We ran DFT-PBEsol on the Lu_Ta defect in M-gadolinium orthotantalate (site fraction 1/4) and found that its total spin moment ms of the cell is 26 Bohr magnetons and its maximum site-projected spin moment is 6.836 Bohr magnetons.
We ran DD-RSH-CAM on the V_Cu^× defect in KCuHfS3 (space group Cmcm, no. 63) (36-atom supercell) (remark: doubtful) and found that its total spin moment ms of the cell is 1 Bohr magnetons.
When the Ir_Co defect (site 1 of 2) in Co3C2Se2O10 (space group C2/m, no. 12) (site fraction 1/6) is calculated with DFT-PBEsol, the total spin moment ms of the cell is 14 Bohr magnetons and the maximum site-projected spin moment is 2.434 Bohr magnetons.
We ran DFT-PBEsol on the Au_Al defect in aluminium nitride (space group Fm-3m, no. 225) (site fraction 1/16) and found that its total spin moment ms of the cell is 2 Bohr magnetons and its maximum site-projected spin moment is 0.743 Bohr magnetons.
We ran r²SCAN+rVV10 on the Cl_Br defect (next to 2 Mg and 1 Ni) in Mg2NiBr6 (space group C2/m, no. 12) (site fraction 1/18) and found that its total spin moment ms of the cell is 6 Bohr magnetons and its maximum site-projected spin moment is 1.566 Bohr magnetons.
We ran TASK on a neutral Li-on-Fe antisite in LiFeO3 (space group R-3) (40-atom cell) and found that its total spin moment ms of the cell is 3 Bohr magnetons and its maximum site-projected spin moment is 2.719 Bohr magnetons.
We ran PBEsol+SOC on a neutral Al vacancy (site 1 of 2) in ZnAl2SnO6 (space group R3) (40-atom cell) and found that its total spin moment ms of the cell is 2.998 Bohr magnetons, its maximum site-projected spin moment is 0.370 Bohr magnetons and its maximum absolute site-resolved orbital moment m_orb is 0.009 Bohr magnetons.
When the Ta_Al^× defect in barium aluminum tantalate (space group Fm-3m, no. 225) (40-atom supercell) is calculated with DFT-PBEsol (remark: doubtful: the moment doesn't fit the electron count, so bands are partly filled on this k-mesh), the total spin moment ms of the cell is 1.333 Bohr magnetons and the maximum site-projected spin moment is 0.259 Bohr magnetons.
We ran OFR2 on the V_Be^× defect in BeCu2Cl4 (space group I-42m, no. 121) (35-atom supercell) and found that its total spin moment ms of the cell is 2 Bohr magnetons and its maximum site-projected spin moment is 0.173 Bohr magnetons.
We ran r²SCAN+D3(BJ) on the V_Rb^× defect in vacancy-ordered double perovskite rubidium hexachlorozirconate (36-atom supercell) (remark: doubtful) and found that its total spin moment ms of the cell is 1 Bohr magnetons.
When Sb substituting for Te in Cd2Hg2Se3Te (space group R3m) (1 in 4) is calculated with DFT (LDA) (remark: doubtful: the moment doesn't fit the electron count, so bands are partly filled on this k-mesh), the total spin moment ms of the cell is 0.595 Bohr magnetons and the maximum site-projected spin moment is 0.222 Bohr magnetons.
When the As_O defect in delafossite ScCuO2 (space group R-3m, no. 166) (dopant: As, 3.85%) is calculated with DFT-r2SCAN, the total spin moment ms of the cell is 1 Bohr magnetons and the maximum site-projected spin moment is 0.172 Bohr magnetons.